Simulation summary

free-standing HfO₂ slab (parent phase: polar orthorhombic Pca21, orientation: (101), cation layers: 8), c as the polar axis, 1 O removed from each side per 36 Å² cell, 2 Cl added for every O removed
functional: LDA on r2SCAN+rVV10 geometries
remark: not checked against measurements
energy of the crystal that it was cut from relative to the bulk monoclinic (P21/c) phase: 48.6 meV per cation

vacuum-separated ZrO₂ (100) slab containing 6 cation planes and constructed from the cubic structure (space group Fm-3m), H₂O adsorbed on both faces, 1 per 26 Å² on each
functional: PBEsol on r2SCAN+rVV10 geometries
remark: not checked against measurements
energy of the crystal that it was cut from relative to the bulk monoclinic (P21/c) phase: 143.3 meV per cation